{"compound": "In2CuAgTe4", "space_group": "I-4", "system": "external pressure of 4 GPa", "method": "GGA-PBEsol", "volume [Å³ per atom]": 29.1}